Calculated properties

α-quartz SiO2, hydrogen-carbon pair (H_{i}–C_{Si}), charge 0, spin 1/2, about C1 symmetry, nucleus: O with 1 C at 1.37 Å and 1 Si at 1.65 Å, 1.37 Å from the atom with the most spin | r2SCAN on HSE06 geometries (remark: this charge is never the stable one; in a test radical the isotropic part was over 25% off the all-electron value) | ¹⁷O Fermi contact term -17.6 MHz | axial component of the ¹⁷O hyperfine tensor, (A∥ − A_iso)/2 -16.8 MHz
m-HfO2, vacancy-carbon pair (V_{O}–C_{O}), charge +1, spin 1/2, on the O site with 4 Hf at a mean 2.20 Å and the O site with 3 Hf at a mean 2.08 Å, about C1 symmetry, nucleus: O with 4 Hf at 2.14 to 2.26 Å, 2.59 Å from the atom with the most spin | DD-PBE0 on HSE06 geometries (remark: this charge is never the stable one) | ¹⁷O Fermi contact term -27.8 MHz | axial component of the ¹⁷O hyperfine tensor, (A∥ − A_iso)/2 -9.86 MHz | ¹⁷O CQ 0.88 MHz | atomic spin population (Voronoi partitioning) 0.064 electrons